glassy InGaZnO4, In atom (bonded to 6 O at 2.07 to 2.43 Å), undefected host, quenched structure no. 8 by HSE06 on r2SCAN geometries (remark: such values missed their lab check, which had only other elements; a learned potential made the glass) -> quadrupole coupling C_Q of ¹¹⁵In -306 MHz